crystal  space group  functional  remark  energy of mixing from Rb3K2AgSb2 and Rb3K2AgBi2 in the R-3m structure [meV/atom]
AgBiK<sub>2</sub>Rb<sub>3</sub>Sb  R3m  WC  doubtful: it includes the strain energy of another functional's geometry  0.691